PET-MAD-S 1.6 (machine-learned potential) predicts that Rb2AgBr7 in I4/mmm has a formation energy of -1.0 eV/atom. PBEsol gives BaSrCd₄O₆ in #12 a volume of 15 Å³/atom. PBEsol gives In₇NP₆ in #119 a formation energy of -0.1 eV/atom. r2SCAN gives HgMg₂Zn₂SeTe₄ in #8 a hole mass (harmonic mean over directions) of 0.268 m_e.